{"compound": "Mg2Bi", "space_group": "P6/mmm", "method": "PBE", "remark": "doubtful", "N(E) within ~0.2 eV of EF [states/eV per atom]": 0.543}
{"compound": "tetragonal Ti2CuAl", "space_group": "P4/mmm, no. 123", "method": "EAM (force field)", "modulus of rigidity (Hill average) [GPa]": 26.45, "isotropic Young's modulus in the Voigt–Reuss–Hill (VRH) scheme [GPa]": 71.81, "c11 [GPa]": 117.1, "c12 [GPa]": 55.15, "c13 [GPa]": 79.10, "c33 [GPa]": 95.34}
{"compound": "ordered ZrSe1.5S1.5", "system": "2D slab", "method": "PBE", "average distance from each atom to its closest neighbor [Å]": 2.453, "thickness between the outermost atoms [Å]": 6.104, "a-axis lattice constant [Å]": 3.713, "cell length b [Å]": 5.361, "⟨d⟩ from the Zr site to its 8 NNs [Å]": 2.727}
{"compound": "YGaN2", "space_group": "Pmc21", "system": "on the lattice of InGaN2", "method": "PBEsol", "average distance from each atom to its closest neighbor [Å]": 1.981, "⟨d⟩ from the Y site to its 4 NNs [Å]": 2.201}
{"compound": "rhombohedral antimony telluride (Sb2Te3)", "space_group": "R-3m, no. 166", "method": "PBE+D3(BJ)", "a-axis lattice constant [Å]": 4.274, "lattice constant c [Å]": 29.82, "mass density [g/cc]": 6.614, "average distance from each atom to its closest neighbor [Å]": 3.035, "shortest Sb–X distance (X in the first shell) [Å]": 3.006, "distance from Sb to its farthest first-shell neighbor [Å]": 3.150, "measured": "a = 4.264, c = 30.458 Å, density 6.57 g/cm³"}
{"compound": "trigonal ordered ZrS1.5Se0.5", "space_group": "P3m1, no. 156", "method": "SevenNet-0 (machine-learned potential)", "remark": "doubtful: it includes the strain energy of another functional's geometry", "ΔEf [eV per atom]": -1.33}
{"compound": "rhombohedral ordered Mg0.5Cd0.5Te", "space_group": "R3m, no. 160", "method": "PBEsol", "lowest zone-center optical phonon frequency (negative if imaginary) [1/cm]": 33.69}
{"compound": "In3GaSe3S", "system": "2D slab, -1.5% in-plane biaxial strain", "method": "PBEsol", "theoretical direct band gap [eV]": 1.801}
{"compound": "Cu2CdSnO4", "space_group": "P312", "system": "+1% biaxial strain in the (10-10) plane", "method": "MACE-MPA-0 (machine-learned potential)", "elastic strain energy [meV atom⁻¹]": 1.810, "average in-plane stress (σxx + σyy)/2 (tensile > 0) [GPa]": 1.984}
{"compound": "monoclinic Fe2PtPdNi8", "space_group": "P2/m, no. 10", "method": "PBE", "shortest Ni–X distance (X in the first shell) [Å]": 2.477, "distance from Ni to its farthest first-shell neighbor [Å]": 2.674}
{"compound": "rhombohedral AsSbSeTe2", "space_group": "R3m, no. 160", "method": "r2SCAN+rVV10", "V/N [Å³/atom]": 28.8}
{"compound": "hexagonal scandium oxysulfide (Sc2O2S)", "space_group": "P6_3/mmc, no. 194", "system": "+1.5% [1-100] uniaxial strain, lateral dimensions fixed", "method": "rSCAN", "harmonic average of the effective mass of holes over crystal directions [m_e]": 0.854}
{"compound": "rhombohedral ordered Cd0.8Hg0.2Te", "space_group": "R3m, no. 160", "system": "under biaxial strain of +0.8% in the (0001) plane", "method": "revPBE", "V/N [Å³/atom]": 38.6}
{"compound": "MoSe2", "system": "sheet, +0.5% biaxial strain in its plane", "method": "HSE06@PBE", "theoretical direct band gap [eV]": 1.869}
{"compound": "CrB-type strontium monosilicide", "space_group": "Cmcm, no. 63", "method": "PBE", "N(E) within ~0.2 eV of EF [states/eV per atom]": 0.375}
{"compound": "trigonal BVCSn", "space_group": "P3m1, no. 156", "method": "revTPSS", "N(E) within ~0.2 eV of EF [states/eV per atom]": 0.537, "Fermi-surface average of vF [10⁵ m/s]": 2.500}
{"compound": "rhombohedral InCrO3", "space_group": "R3c, no. 161", "method": "PBE", "theoretical band gap [eV]": 0.85}
{"compound": "WC-type molybdenum phosphide", "system": "under biaxial strain of +2.4% in the (0001) plane", "method": "optB88-vdW", "lowest zone-center optical phonon frequency (negative if imaginary) [1/cm]": 357.6}
{"compound": "trigonal VPt2Se6", "space_group": "P-3m1, no. 164", "method": "PBE+D3(BJ)", "V/N [Å³/atom]": 20.0}
{"compound": "orthorhombic iron digermanide (FeGe2)", "space_group": "Fmmm, no. 69", "system": "at 20 GPa", "method": "MACE-MPA-0 (machine-learned potential)", "V/N [Å³/atom]": 12.8}
{"compound": "HfZrTi2O8", "space_group": "I-4", "system": "+1.2% biaxial strain in the (001) plane", "method": "PBE", "a-axis lattice constant [Å]": 5.047, "lattice constant c [Å]": 10.44, "mass density [g/cc]": 6.166, "average distance from each atom to its closest neighbor [Å]": 1.919, "shortest O–X distance (X in the first shell) [Å]": 1.867, "distance from O to its farthest first-shell neighbor [Å]": 1.869}
{"compound": "cubic LaIn3", "space_group": "Pm-3m, no. 221", "method": "PBE", "incompressibility [GPa]": 49}
{"compound": "monoclinic ZrMo5N6", "space_group": "C2/m, no. 12", "system": "under biaxial strain of +1% in the (010) plane", "method": "PBEsol", "V/N [Å³/atom]": 10.3}
{"compound": "orthorhombic CdZnBr2I2", "space_group": "Pmm2, no. 25", "method": "PET-OMAD-S+D3(BJ) (machine-learned potential)", "incompressibility [GPa]": 20}
{"compound": "hexagonal LaH2F", "space_group": "P6/mmm, no. 191", "system": "+1.6% [11-20] uniaxial strain, lateral dimensions fixed", "method": "PBEsol", "remark": "without LO-TO splitting", "highest-frequency Γ mode without LO–TO splitting [1/cm]": 1104}
{"compound": "TiVO4", "space_group": "I-4m2", "system": "-3.6% uniaxial strain along [001]", "method": "MACE-MPA-0 (machine-learned potential)", "elastic strain energy [meV atom⁻¹]": 5.193, "σ (uniaxial, tension positive) [GPa]": -3.958}
{"compound": "BaSrZr2O6", "space_group": "P4/mmm", "method": "PBE", "V/N [Å³/atom]": 14.8}
{"compound": "zinc-blende Si0.5Ge0.5", "system": "under biaxial strain of +0.5% in the (001) plane", "method": "r2SCAN", "V/N [Å³/atom]": 21.5}
{"compound": "trigonal CaCuAlSb2", "space_group": "P3m1, no. 156", "system": "under biaxial strain of +1.5% in the (0001) plane", "method": "vdW-DF-C09", "N(E) within ~0.2 eV of EF [states/eV per atom]": 0.078, "elastic strain energy [meV atom⁻¹]": 4.073, "average in-plane stress (σxx + σyy)/2 (tensile > 0) [GPa]": 1.684}
{"compound": "tetragonal Sr2ZrTiO6", "space_group": "I4/m, no. 87", "method": "HSEsol", "theoretical direct band gap [eV]": 4.207}
{"compound": "trigonal HfMoN2", "space_group": "P-3m1, no. 164", "system": "under biaxial strain of +0.8% in the (11-20) plane", "method": "PBE", "V/N [Å³/atom]": 11.1}
{"compound": "tetragonal BaCdAsF", "space_group": "P4/nmm, no. 129", "system": "uniaxial strain ∥ [001]: +2%", "method": "PBEsol", "remark": "doubtful", "εs": 19.6}